Calculated properties

Cs2TeO3 (cesium tellurite) [P321, trigonal] was studied in r2SCAN+rVV10 and r2SCAN (remark: signs depend on the cell's orientation), where its piezoelectric coefficient e11 equals 0.29 C/m2 and its piezoelectric coefficient e14 equals 0.06 C/m2.